Computed values

With HSE06, we obtain for a near-interface In vacancy at Al₂O₃ on cation-terminated In₀.₅Ga₀.₅As(001) (site bound to 2 As and 3 O in In₀.₅Ga₀.₅As, 0.3 Å from interface 2, where its lower cation-terminated (001) face meets Al₂O₃) (remark: one site in one model; the defect moves or rebonds away from this site; includes a wider rearrangement of the stack; not converged with the cell's size; this method missed its lab check) an effective correlation energy U (charge +1) of 1.48 eV and an effective correlation energy U (charge 0) of -0.95 eV.

With r2SCAN+rVV10, we obtain for Mo(C₆H₆)₂ on Ru(0001) bearing a (2×2) quarter layer of O at hcp sites (molecularly adsorbed at 0.99 per nm²) (remark: not checked against measurements; partly dissociated, with a bond stretched by over 18%; at best metastable, as a reacted form is lower in r2SCAN+rVV10; a bond of the surface opens) an adsorption energy (negative if bound) of -2.01 eV.

With TASK, we obtain for an O monovacancy near the interface of HfO₂-capped, Ga-terminated GaAs(001) (0.4 Å into the amorphous HfO2 from interface 2, the lower cation-terminated (001) face of GaAs against HfO2, at a site bonded to 2 Ga + 1 Hf) (remark: one site in one model; a metastable level in HSE06; a lower structure may be missing; the same calculation in HSE06 missed its lab check) a transition level above valence band of GaAs (+2/+1) of 0.22 eV.

Calculations on the 2H polytype of WSe₂ (P63/mmc) with antimony replacing 6.25% of the selenium (2.0×10²¹ dopant atoms per cm³) (layered bulk crystal, periodic neutral dopants, pristine r2SCAN+rVV10 cell, no SOC) with r2SCAN on r2SCAN+rVV10 geometries (remark: the same calculation in HSE06 missed its lab check; the sampled k-points may miss some valleys) yield an optical effective mass (undoped host with as many holes in jellium) of 0.911 m_e and a unscreened plasma energy (undoped host with as many holes in jellium) of 1.75 eV.

With r2SCAN, we obtain for substitutional W on the Ni sublattice at the NiAl(110)/N-terminated wurtzite AlN(0001̄) coincidence interface (1 solute per 0.93 nm², 8:11 surface unit cell match, twist angle 12.4°, AlN strain 3.7% and -2.7%) (remark: not checked against measurements; an idealized interface, with no sites tried inside the AlN) a segregation energy from a substitutional site in bulk NiAl (negative if bound) (most stable site) of -1.12 eV.

With HSE06, we obtain for Na(Al) in corundum (Al₂O₃) (charge -1, spin 1/2, about C1 symmetry, nucleus: Al with 6 O at 1.78 to 2.03 Å, 1.96 Å from the atom with the most spin) (remark: the sign means little, as η is near 1) a quadrupole coupling eQVzz/h of ²⁷Al of 4.42 MHz and a field-gradient asymmetry η of 0.93.

Calculations on polar orthorhombic (Pca21) HfO2 with La on 12.5% of the cation sites, Si on 6.25% of the cation sites and compensating vacancies on 3.12% of the O sites (stress-free, one quasi-random Hf26La4Si2O62 cell, uniform polarization reversal with the polar and spacer layers swapping roles) with r2SCAN+rVV10 yield a mean travel of the anions relative to the cations of 0.442 Å and an effective charge of an anion over its travel of -1.94 e.

Calculations on an O atom (bonded to 2 Si at 1.60 to 1.64 Å with an angle of 133°; 5.9 Å from the defect's centre; 2.5 Å into the amorphous SiO2 from the interface) at an O vacancy (charge 0; 3.4 Å into the amorphous SiO2 from the interface) in a stack of m-HfO₂(001) on a-SiO₂ with r2SCAN ΔSCF on HSE06 geometries (remark: atoms' shifts narrowly missed their lab check; one small model of the interface) yield a core-level O 1s binding-energy shift (relative to the same atom without the defect) of 0.00 eV.

With r2SCAN-D4//ωB97X-D3(BJ), we obtain for the gas-phase protolysis YCl3 + HCOOH → Y(HCOO)Cl2 + HCl (remark: the same calculation in ωB97M-V missed its lab check on transition metals' reaction enthalpies) a reaction enthalpy at 298 K of -50.6 kJ/mol.

With HISS, we obtain for the Ga(Al)-V(Al) complex in AlN (spin magnetic moments of 3 and 2 μB in charge states 0 and -1, respectively) (remark: such values missed their lab check) a vertical emission energy if radiative (electron capture at charge 0) of 3.36 eV, a vertical photoionization energy (electron release from charge -1) of 5.01 eV, a vertical emission energy if radiative (hole capture at charge -1) of 1.61 eV and a vertical photoionization energy (hole release from charge 0) of 3.26 eV.

With HSE06 on r2SCAN geometries, we obtain for an O atom (bonded to 1 In, 1 Ga and 2 Zn; 3.99 Å from the defect) at interstitial H (charge +1; as a hydroxyl; nearest metals In at 2.4 Å, Zn at 2.4 Å, Zn at 2.5 Å, Zn at 2.6 Å and Zn at 2.7 Å) in a-In–Ga–Zn–O with cation ratio In:Ga:Zn = 2:1:3 (remark: such values missed their lab check; a learned potential made the glass) a quadrupole coupling C_Q of ¹⁷O of 2.44 MHz.

Calculations on the aqueous cleavage of the Si-O bond of Si(OSi(OH)3)F2-OSi(OH)3 (a cluster model of SiO2) by water (helped by H3PO4) (with 3 extra explicit water molecules and 1 M etchant, via an associative route) with ωB97M-V/SMD//B3LYP-D4 (remark: this method missed its lab check) yield a Gibbs energy of the fourth transition state relative to the separated reactants (Si-O breaks, 25 °C) of 38.7 kJ/mol and a Gibbs energy of the product complex relative to the separated reactants (25 °C) of 22.1 kJ/mol.

With CCSD(T)//ωB97X-D3(BJ), we obtain for the gas-phase dissociative electron attachment e⁻ + Ir(NMe2)2 → Ir(NMe2) + NMe2⁻ (remark: not checked against measurements) a thermochemical threshold energy at 0 K of 3.09 eV.

Calculations on polar orthorhombic (Pca21) Hf0.5Zr0.5O2 with uncompensated vacancies on 3.12% of the O sites ((111) film at 0% biaxial strain, one quasi-random Hf16Zr16O62 cell, uniform polarization reversal with oxygen crossing the cation planes, through Pbcm) with LDA (remark: not checked against measurements) yield a switching barrier of 130.9 meV per formula unit, an energy of the reversed state relative to the start, with the dopants left in place of 1.6 meV per formula unit and a spontaneous polarization (half the charge switched along c) of 64.5 μC/cm².

With ωB97X-D3(BJ), we obtain for the gas-phase oxidative addition RuH2(PF3)3 + CH3CH2I → RuH2(C2H5)I(PF3)3 an activation entropy at 298 K and 1 bar (from separated reactants, singlet path) of -199.4 J/(mol K) and a zero-point contribution to the activation enthalpy (from separated reactants, singlet path) of 1.7 kJ/mol.

With PBEsol, we obtain for Al/W(110), single adatom at a close-packed step an energy at the step's foot relative to the terrace of -0.775 eV.